[r2SCAN meta-GGA] Ni substituting for Si at the coincidence interface of tetragonal MoSi2(110) with Ti-terminated TiN(111), one solute atom per 0.71 nm², matched at 4:9 surface cells, rotated by 0.1°, TiN strained by 0.9% and 0.6% (remark: not checked against measurements; an idealized interface, with no sites tried inside the TiN; the conductor would break within itself first): surface segregation energy from a substitutional site in bulk MoSi2 to the TiN fracture surface (negative if favorable) = -0.14 eV
[r2SCAN meta-GGA] S substituting for Si at the coincidence interface of tetragonal MoSi2(110) with Ru(0001), one solute atom per 1.24 nm², matched at 7:19 surface cells, rotated by 4.2°, Ru strained by 1.6% and 1.3% (remark: not checked against measurements; an idealized interface, with no sites tried inside the Ru; the conductor would break within itself first): E_seg^FS, substitutional solute from bulk MoSi2 to the MoSi2 fracture surface (negative = bound) = -2.64 eV